Within HSE06 ΔSCF on r2SCAN geometries, a Ga atom (neighbours O at 1.81, 1.82 and 1.92 Å; H at 1.65 Å; nearest metal In at 3.14 Å; 1.65 Å from the defect) at an O vacancy holding one H (charge +1; as H on metal; the missing O was bonded to 2 In and 1 Ga; nearest metals Ga at 1.7 Å, In at 2.0 Å, In at 2.4 Å, Ga at 3.3 Å and Zn at 3.8 Å) in amorphous InGaZnO4 of low density (4.75 g/cm³) (remark: not checked against measurements; a learned potential made the glass; without the cell's charged background, about 0.2 eV higher per unit of positive charge) is found to have a Ga 2p core-level binding energy shift relative to the Ga average in the defect-free film of 0.47 eV. A Ga atom (with a share of the trapped electrons; neighbours O at 1.86, 1.87 and 1.93 Å; nearest metal Ga at 2.39 Å; 2.81 Å from the defect) at interstitial H (charge -1; as a hydroxyl; nearest metals Ga at 2.5 Å, Ga at 2.5 Å, Ga at 2.8 Å, Ga at 3.0 Å and Ga at 3.0 Å) in Ga₂O₃ (amorphous) was studied in r2SCAN ΔSCF (remark: not checked against measurements; a learned potential made the glass; metals trap two of the electrons, and in HSE06 such forms are almost never as stable as charge +1; includes a lasting rearrangement of the glass; without the cell's charged background, about 0.2 eV higher per unit of positive charge), where its Ga 2p core-level binding energy shift relative to the Ga average in the defect-free film equals -0.66 eV.